First-principles data

Cu2CrBr6 (R3) / rev-vdW-DF2 / density: 4.812 g/cc / mean nearest-neighbor separation: 2.365 angstrom / lattice constant a: 6.525 angstrom / lattice parameter c: 18.49 angstrom / average nearest-neighbor distance at the 2-coordinate Br site: 2.426 angstrom
TaMn4Au (F-43m) / DFT-PBEsol / density: 13.22 g/cc / mean nearest-neighbor separation: 2.474 angstrom / lattice constant a: 6.696 angstrom / average nearest-neighbor distance at the 6-coordinate Mn site: 2.368 angstrom
Ta2Nb3Ti2 (R-3m) / DFT-r2SCAN / density: 9.873 g/cc / mean nearest-neighbor separation: 2.814 angstrom / lattice constant a: 4.628 angstrom / lattice parameter c: 20.03 angstrom / average nearest-neighbor distance at the 8-coordinate Nb site: 2.844 angstrom
Ti4Co2AuIn4 (P2/m) / DFT-r2SCAN / density: 8.347 g/cc / mean nearest-neighbor separation: 2.585 angstrom / lattice constant a: 7.162 angstrom / b-axis length: 3.087 angstrom / lattice parameter c: 8.723 angstrom / conventional-cell β: 95.15 °
Na2YLaO4 (P2/m) / DFT-PBEsol / density: 4.744 g/cc / mean nearest-neighbor separation: 2.372 angstrom / lattice constant a: 5.890 angstrom / b-axis length: 3.507 angstrom / lattice parameter c: 6.106 angstrom / conventional-cell β: 110.4 °
ordered GeSe0.5Te0.5 (R3m), R3m order with 55% unlike pairs / r2SCAN+rVV10 / density: 5.407 g/cc / mean nearest-neighbor separation: 2.646 angstrom / lattice constant a: 7.838 angstrom / lattice parameter c: 24.37 angstrom
calcium indium sulfide (R3m) / r2SCAN+D3(BJ) / density: 3.726 g/cc / mean nearest-neighbor separation: 2.597 angstrom / lattice constant a: 4.235 angstrom / lattice parameter c: 34.26 angstrom / average nearest-neighbor distance at the 4-coordinate Ca site: 2.645 angstrom; vs expt.: CaIn2S4 (spinel, Fd-3m): density = 4.1 g/cm³
manganese diphosphide (P6/mmm) / DFT-PBEsol (remark: not the ground state) / density: 4.996 g/cc / mean nearest-neighbor separation: 2.464 angstrom / lattice constant a: 4.249 angstrom / lattice parameter c: 2.484 angstrom / average nearest-neighbor distance at the 3-coordinate P site: 2.453 angstrom
NiAg2Cu3Sn6 (P3m1) / DFT-r2SCAN / density: 8.250 g/cc / mean nearest-neighbor separation: 2.625 angstrom / lattice constant a: 4.151 angstrom / lattice parameter c: 15.88 angstrom / average nearest-neighbor distance at the 8-coordinate Ni site: 2.620 angstrom
Tl2YBiS4 (P-1) / DFT-PBEsol / density: 6.914 g/cc / mean nearest-neighbor separation: 2.814 angstrom / lattice constant a: 8.064 angstrom / b-axis length: 8.077 angstrom / lattice parameter c: 8.332 angstrom
RhCo3O (Pm-3m) / DFT-PBEsol / density: 9.264 g/cc / mean nearest-neighbor separation: 2.034 angstrom / lattice constant a: 3.756 angstrom / average nearest-neighbor distance at the 6-coordinate O site: 1.878 angstrom
KAgO2 (C2/m) / DFT-HSE06 / density: 4.449 g/cc / mean nearest-neighbor separation: 2.180 angstrom / lattice constant a: 7.512 angstrom / b-axis length: 3.016 angstrom / lattice parameter c: 6.886 angstrom / conventional-cell β: 121.1 °
Ga8N4As3Sb (P3m1) / DFT-r2SCAN / density: 5.738 g/cc / mean nearest-neighbor separation: 2.119 angstrom / lattice constant a: 3.624 angstrom / lattice parameter c: 24.43 angstrom / average nearest-neighbor distance at the 4-coordinate N site: 2.100 angstrom
La3Al15Zr5O37 (Cc) / DFT-HSE06 / density: 4.671 g/cc / mean nearest-neighbor separation: 1.858 angstrom / lattice constant a: 23.09 angstrom / b-axis length: 11.61 angstrom / lattice parameter c: 10.00 angstrom / conventional-cell β: 97.27 °
La4Y4SnGe3C2 (Amm2) / DFT-r2SCAN / density: 5.669 g/cc / mean nearest-neighbor separation: 2.714 angstrom / lattice constant a: 6.770 angstrom / b-axis length: 6.769 angstrom / lattice parameter c: 16.26 angstrom / average nearest-neighbor distance at the 4-coordinate C site: 2.393 angstrom
L12 lanthanum tristannide / DFT-PBEsol / density: 7.758 g/cc / mean nearest-neighbor separation: 3.346 angstrom / lattice constant a: 4.732 angstrom / average nearest-neighbor distance at the 12-coordinate La site: 3.346 angstrom; vs expt.: a = 4.782 Å (ordered Cu3Au type)